Calculated properties

cluster of 3 In atoms on W(110), energetically best mounded or standing shape by r²SCAN+rVV10 => min. d(In–In), intracluster 2.87 Å, shortest bond length to surface W 2.73 Å, cluster net charge from Bader analysis 0.21 e, net spin magnetization of the cluster by Hirshfeld partitioning 0.0 Bohr magnetons, adhesion energy relative to the free cluster frozen in its supported geometry (positive = bound) 6.02 eV
In_3/MgO(100) (clean surface), energetically best mounded or standing shape by r²SCAN+rVV10 => min. d(In–In), intracluster 2.85 Å, shortest bond length to surface O 2.37 Å, cluster net charge from Bader analysis -0.13 e, net spin magnetization of the cluster by Hirshfeld partitioning 0.8 Bohr magnetons, adhesion energy relative to the free cluster frozen in its supported geometry (positive = bound) 1.61 eV